| crystal | symmetry | functional | asymptotic Curie temperature [K] |
|---|---|---|---|
| ZrVCo | Imma | r2SCAN | -20 |